First-principles data

TlMnCl3 (thallium manganese chloride) in Pnma, #62, (010) slab, 3.8 Å film / PET-OMat-S (machine-learned potential) / surface formation energy 0.0 J/m2
AuRh2Hf2 in P4/mbm, #127 / DFT-PBEsol / polycrystalline shear modulus in the Voigt-Reuss-Hill approximation 44.18 GPa / polycrystalline Young's modulus (Hill) 122.6 GPa / elastic stiffness c11 213.3 GPa / elastic stiffness c12 174.6 GPa / elastic stiffness c13 161.9 GPa / elastic stiffness c33 209.4 GPa